According to r²SCAN, an O atom (bonded to 3 In and 1 Zn; 3.14 Å from the defect) at an O vacancy holding one H (charge -1; as H on metal; the missing O was bonded to 2 In and 1 Zn; nearest metals In at 1.5 Å, In at 1.8 Å, Zn at 2.1 Å, Ga at 3.3 Å and Zn at 3.5 Å) in underdense amorphous InGaZnO4 of density 5.24 g/cm³ (remark: not checked against measurements; a learned potential made the glass; it may ionize in a larger cell; metals trap two of the electrons, and in HSE06 such forms are almost never as stable as charge +1; without the cell's charged background, about 0.2 eV higher per unit of positive charge; with the core hole its sign may differ) has a ΔE_B(O 1s, initial state) with respect to the pristine-film O average of -0.26 eV and a change in the atom's initial-state O 1s binding energy on introducing the defect of 0.03 eV.
At the r²SCAN level, an O atom (bonded to 1 In and 2 Ga; 2.53 Å from the defect) at an O vacancy (charge +2; the missing O was bonded to 2 In and 1 Ga; nearest metals In at 1.7 Å, Ga at 2.1 Å, In at 2.5 Å, Ga at 2.8 Å and Zn at 3.0 Å) in amorphous 2:3:1 indium-gallium-zinc oxide (remark: not checked against measurements; a learned potential made the glass; includes a lasting rearrangement of the glass; without the cell's charged background, about 0.2 eV higher per unit of positive charge; with the core hole its sign may differ) shows a ΔE_B(O 1s, initial state) with respect to the pristine-film O average of 0.84 eV and a change in the atom's initial-state O 1s binding energy on introducing the defect of 0.34 eV.
According to r²SCAN, an O atom (bonded to 2 In and 1 Zn; 2.44 Å from the defect) at interstitial H (charge -1; as a hydroxyl; nearest metals In at 2.4 Å, In at 2.7 Å, In at 2.7 Å, In at 3.0 Å and Ga at 3.2 Å) in amorphous In-Ga-Zn oxide (In:Ga:Zn = 3:1:1) (remark: not checked against measurements; a learned potential made the glass; the structure isn't a minimum in HSE06; it may ionize in a larger cell; metals trap two of the electrons, and in HSE06 such forms are almost never as stable as charge +1; without the cell's charged background, about 0.2 eV higher per unit of positive charge; with the core hole its sign may differ) has a ΔE_B(O 1s, initial state) with respect to the pristine-film O average of -0.72 eV and a change in the atom's initial-state O 1s binding energy on introducing the defect of -0.02 eV.
According to r²SCAN, an O atom (bonded to 3 In and 1 Zn; 3.46 Å from the defect) at interstitial H (charge -1; as a hydroxyl; nearest metals Zn at 2.5 Å, Zn at 2.6 Å, In at 2.8 Å, Ga at 3.0 Å and In at 3.2 Å) in amorphous 2:1:3 indium-gallium-zinc oxide (remark: not checked against measurements; a learned potential made the glass; it may ionize in a larger cell; metals trap two of the electrons, and in HSE06 such forms are almost never as stable as charge +1; includes a lasting rearrangement of the glass; without the cell's charged background, about 0.2 eV higher per unit of positive charge; with the core hole its sign may differ) has a ΔE_B(O 1s, initial state) with respect to the pristine-film O average of -0.33 eV and a change in the atom's initial-state O 1s binding energy on introducing the defect of -0.34 eV.
At the r²SCAN level, an O atom (bonded to 3 In and 1 Zn; 2.86 Å from the defect) at interstitial H (charge +1; as a hydroxyl; nearest metals Zn at 2.5 Å, In at 2.6 Å, In at 2.6 Å, In at 2.7 Å and In at 3.1 Å) in amorphous indium zinc oxide with an atomic In:Zn ratio of 1:1 (remark: not checked against measurements; a learned potential made the glass; includes a lasting rearrangement of the glass; without the cell's charged background, about 0.2 eV higher per unit of positive charge; with the core hole its sign may differ) shows a ΔE_B(O 1s, initial state) with respect to the pristine-film O average of 0.18 eV and a change in the atom's initial-state O 1s binding energy on introducing the defect of -0.11 eV.
At the r²SCAN level, an O atom (bonded to 1 In, 2 Ga and 1 Zn; 3.81 Å from the defect) at interstitial H (charge -1; as a hydroxyl; nearest metals Ga at 2.3 Å, Ga at 2.4 Å, Ga at 2.6 Å, Ga at 2.7 Å and Ga at 2.8 Å) in amorphous 1:4:1 indium-gallium-zinc oxide (remark: not checked against measurements; a learned potential made the glass; metals trap two of the electrons, and in HSE06 such forms are almost never as stable as charge +1; includes a lasting rearrangement of the glass; without the cell's charged background, about 0.2 eV higher per unit of positive charge; with the core hole its sign may differ) shows a ΔE_B(O 1s, initial state) with respect to the pristine-film O average of 0.18 eV and a change in the atom's initial-state O 1s binding energy on introducing the defect of 0.07 eV.
According to r²SCAN, an O atom (bonded to 3 In; 2.82 Å from the defect) at interstitial H (charge -1; as H on metal; nearest metals Ga at 1.7 Å, In at 1.9 Å, In at 2.9 Å, In at 3.2 Å and Ga at 3.6 Å) in amorphous indium gallium oxide with an atomic In:Ga ratio of 2:1 (remark: not checked against measurements; a learned potential made the glass; usually not the lowest form at this charge; without the cell's charged background, about 0.2 eV higher per unit of positive charge; with the core hole its sign may differ) has a ΔE_B(O 1s, initial state) with respect to the pristine-film O average of -0.05 eV and a change in the atom's initial-state O 1s binding energy on introducing the defect of 0.06 eV.